RhSi (space group Pnma), P trapped at a vacancy of Si by RPBE on rescaled r2SCAN geometries (remark: not checked against measurements; the lowest interstitial has a host atom off its site, which may take a high barrier to reach; in the undisturbed crystal it would dissolve less, bind to vacancies more strongly and perhaps move faster) → base-10 logarithm of the number of vacancies per host atom needed to bind half of the phosphorus atoms at 100 °C -67.9, base-10 logarithm of the number of vacancies per host atom needed to bind half of the phosphorus atoms at 400 °C -37.5, base-10 logarithm of the number of vacancies per host atom needed to bind half of the phosphorus atoms at 800 °C -23.4
PtAl2 (space group Fm-3m), P trapped at a vacancy of Pt by PBEsol on rescaled r2SCAN geometries (remark: not checked against measurements; the lowest interstitial has a host atom off its site, which may take a high barrier to reach; in the undisturbed crystal it would dissolve less, bind to vacancies much more strongly and perhaps move faster) → base-10 logarithm of the number of vacancies per host atom needed to bind half of the phosphorus atoms at 100 °C -30.9, base-10 logarithm of the number of vacancies per host atom needed to bind half of the phosphorus atoms at 400 °C -17.0, base-10 logarithm of the number of vacancies per host atom needed to bind half of the phosphorus atoms at 800 °C -10.6
cubic trimolybdenum silicide (space group Pm-3n), bound P–vacancy pair, with the vacancy on the Si site, by RPBE on rescaled r2SCAN geometries (remark: not checked against measurements) → base-10 logarithm of the number of vacancies per host atom needed to bind half of the phosphorus atoms at 100 °C -106.6, base-10 logarithm of the number of vacancies per host atom needed to bind half of the phosphorus atoms at 400 °C -58.9, base-10 logarithm of the number of vacancies per host atom needed to bind half of the phosphorus atoms at 800 °C -36.9
tetragonal niobium trialuminide (space group I4/mmm), bound P–vacancy pair, with the vacancy on the Nb site, by PBEsol on rescaled r2SCAN geometries (remark: not checked against measurements) → base-10 logarithm of the number of vacancies per host atom needed to bind half of the phosphorus atoms at 100 °C -50.7, base-10 logarithm of the number of vacancies per host atom needed to bind half of the phosphorus atoms at 400 °C -28.3, base-10 logarithm of the number of vacancies per host atom needed to bind half of the phosphorus atoms at 800 °C -17.8